Calculated properties

1. the aqueous cleavage of the B-O bond of B(OH)2-OPO(OH)2 (a cluster model of borophosphosilicate glass) by water, 3 further explicit waters, in pure water, associative path: ωB97M-V/SMD//B3LYP-D4 (remark: this method missed its lab check) G$_{rel}$ of the reactant complex (RC) at 25 °C, with the infinitely separated reactants set to zero -10.3 kJ mol⁻¹, G(TS1) − G(separated reactants) for B–O formation at 25 °C 10.4 kJ mol⁻¹, Gibbs free energy of the first intermediate (adduct) relative to the separated reactants at 25 °C 2.2 kJ mol⁻¹, G$_{rel}$ of intermediate 2 (adduct, 25 °C, reference: reactants at infinite separation) 5.4 kJ mol⁻¹, ΔG‡ for B-O bond cleavage via TS3 measured from the separated reactants at 25 °C 7.2 kJ mol⁻¹, G$_{rel}$ of the product complex (25 °C, reference: infinitely separated reactants) -24.9 kJ mol⁻¹
2. bare TiN(100), reaction HBpin → C6H12BO2* + H* (by C-H scission, on the surface's metal atoms; HBpin = pinacolborane), 1.16 nm² cell: r2SCAN+rVV10 transition-state Bader charge of the reacting C atom -0.27 e, transition-state Bader charge of the reacting H atom -0.23 e